At the PET-OMAD-S (machine-learned potential) level, B33 HfNi (Cmcm) shows a G_Hill of 47.48 GPa, an E_Hill of 128.5 GPa, a Voigt-Reuss-Hill Poisson ratio ν_VRH of 0.353, a longitudinal wave velocity of the polycrystalline aggregate of 4.093 km s⁻¹, a shear sound speed (polycrystalline) of 1.949 km s⁻¹ and a θ_D from elastic constants of 260.3 K.